At the TM level, AuSnBi (space group C2) shows a calculated band gap of 0.00 eV.

At the WC level, TiPdSi2 (space group Pmmm) shows a calculated band gap of 0.00 eV.